Simulation summary

At the r²SCAN level, Sr₃LaO₄ (space group I4/mmm) shows a bulk modulus of 103 GPa.
At the AMSET without the carriers' screening of phonons (r2SCAN's bands fitted to HSE06's, with spin-orbit coupling) level, KSnSb (space group R3m) (temperature: 600, bands: hse06, carriers: electrons, doping: 19) shows a Seebeck coefficient with 10¹⁹ electrons per cm³ at 600 K by AMSET of -378 μV/K.
At the strained cells' levels (r2SCAN, without spin-orbit coupling) level, Cu₂BeGeS₄ (space group I4̄2m) shows a holes' deformation potential of 1.6 eV.
According to r²SCAN, a (010) slab of SiPO₃N (space group P1) (remark: may be polar) has a surface energy of 1.8 J/m².
According to r2SCAN+D4, a (11̄0) slab of (BF₃)(SOClF)(CF₄)₂ (space group P1) has a surface energy of 0.1 J/m².
At the derived from AMSET without the carriers' screening of phonons (r2SCAN's bands fitted to HSE06's, with spin-orbit coupling), and from the phonons' Boltzmann equation (r2SCAN+rVV10) level, AuIn₅Te₈ (space group P4̄2m) (temperature: 600, bands: hse06, carriers: holes, doping: 19) shows a peak figure of merit with holes at 600 K for the lattice scaled from 300 K of 0.69.
According to r2SCAN+rVV10, a (130) slab of TiWO₄ (space group Cmmm) has a surface energy of 1.4 J/m².
According to r2SCAN+rVV10, a (210) slab of CdZn₃Se₄ (space group Pmn2₁) has an ionization potential of 5.9 eV.
According to Boltzmann equation in PET-OMat, on a structure that the potential relaxed and DFT didn't, CrMoF₆ (space group P312) (temperature: 300) has a share of the lattice thermal conductivity that is tunnelling between modes at 300 K by the Boltzmann equation in a learned potential of 1.88 %, a share of the heat-carrying phonons' scattering that is by four-phonon collisions at 300 K by the Boltzmann equation in a learned potential of 8.8 %, a free path beyond which half of the heat is carried at 300 K by the Boltzmann equation in a learned potential of 49.0 nm, a lattice thermal conductivity along a at 300 K by the Boltzmann equation in a learned potential of 8.81 W/(m K), a lattice thermal conductivity along b at 300 K by the Boltzmann equation in a learned potential of 8.81 W/(m K) and a lattice thermal conductivity along c at 300 K by the Boltzmann equation in a learned potential of 14.83 W/(m K).
According to r²SCAN, CsInWO₄BrCl (space group P1̄) has a lattice thermal conductivity along a at 300 K by the Boltzmann equation in r2SCAN of 0.59 W/(m K), a lattice thermal conductivity along b at 300 K by the Boltzmann equation in r2SCAN of 0.60 W/(m K), a lattice thermal conductivity along c at 300 K by the Boltzmann equation in r2SCAN of 0.38 W/(m K), a free path beyond which half of the heat is carried at 300 K by the Boltzmann equation in r2SCAN of 2.8 nm, a mean lattice thermal conductivity with one isotope of each element at 300 K by the Boltzmann equation in r2SCAN of 0.52 W/(m K) and a share of the heat-carrying phonons' scattering that is by four-phonon collisions at 300 K by the Boltzmann equation in r2SCAN of 24.5 %.
At the r²SCAN level, HfTiN₂ (space group P6₃/mmc) (wavelength: 633, thickness: 10) shows a redness a* of -10, a yellowness b* of 28, a chroma C* of 30, a share of sunlight that a flat surface absorbs of 38 %, a transmittance of daylight through a film 10 nm thick of 43 % and a width of the hyperbolic range of photon energy of 0.00 eV.
According to r²SCAN, LiSn₄ (space group P6̄m2) has a root-mean-square Fermi velocity of 11.75 10⁵ m/s, a plasma frequency along a of 9.13 eV, a plasma frequency along b of 9.13 eV and a plasma frequency along c of 6.85 eV.
At the r2SCAN's bands fitted to HSE06's (with spin-orbit coupling) level, Na₂InAlGe₄ (space group Cc) (temperature: 900, bands: hse06, carriers: electrons, doping: 19) shows a band gap of the bands used, in HSE06 with spin-orbit coupling of 0.75 eV.
At the r²SCAN level, a (110) slab of Ga₄SiTe₄ (space group I4̄) shows an ionization potential of 5.3 eV.
According to r²SCAN, Ti₄P₃S (space group P6₃/mmc) has a shear modulus of 89 GPa and a Young's modulus of 219 GPa.
According to r2SCAN+rVV10, MgZn₇Te₈ (space group F4̄3m) has a net moment of 0.0 μB per atom.
At the r²SCAN level, ZnBe₇O₈ (space group P4̄2m) shows a density of 3.60 g/cm³, an energy above competing phases of 67 meV/atom and a cohesive energy of 5.92 eV/atom.
At the r²SCAN level, a (113) slab of Sc₄Ru₂ZnAl (space group P4/mmm) shows a surface energy of 1.7 J/m².
According to r²SCAN, Ca₂N (dicalcium nitride) (space group R3̄m) has an energy of formation of -0.9 eV per atom.
According to PBEsol, Hf₅Si₃ (space group I4/mcm) has a volume of 18 Å³ per atom.
According to r²SCAN, Hf5N4 (space group P-3m1) has a bulk modulus of 245 GPa.
At the r2SCAN+rVV10 level, BiAs (bismuth arsenide) (space group Fm3̄m) shows a density of 8.90 g/cm³, an energy above competing phases of 51 meV/atom, a cohesive energy of 2.80 eV/atom and a states at Fermi level of 0.04 per eV per atom.
At the r2SCAN+rVV10 level, Tl₃Ge₃S₂ (space group P3̄m1) shows an energy of formation of -0.3 eV per atom.
According to PBE0, CaAlNbO₅ (space group Cc) has a theoretical band gap of 5.8 eV.
At the r2SCAN+rVV10 level, Mg₄Sn₃GeN₈ (space group Pm) shows a volume of 13 Å³ per atom.
According to G₀W₀@r2SCAN, with spin-orbit coupling where it matters, at 300 K, CsBC₅ (space group P6̄m2) has a density-of-states mass of the electrons by G0W0 of 0.49 mₑ.
According to r²SCAN, the (130) surface of HfTiN (space group Cmmm) has a work function of 4.0 eV.
According to r2SCAN+rVV10, Zn₂Ge₃Te₅ (space group R3m) has a density of 5.92 g/cm³, an energy above competing phases of 42 meV/atom and a cohesive energy of 3.00 eV/atom.
At the r²SCAN level, Ti3Zn4Al5 (space group Pmmm) (spin-orbit: if heavy) shows a resistivity at 300 K of a square wire 8 nm wide in r2SCAN, with any correction for spin-orbit coupling of 24.0 μΩ cm.
According to r²SCAN, MgTi₂Ge₂O₉ (space group C2/c) has a theoretical band gap of 3.1 eV.
According to r²SCAN, PtSnO4 (space group P2/c) has a density of 9.20 g/cm³, an energy above competing phases of 60 meV/atom and a cohesive energy of 4.57 eV/atom.
At the r²SCAN level, CaMg4HgSi (space group P4/mmm) shows a theoretical band gap of 0.0 eV.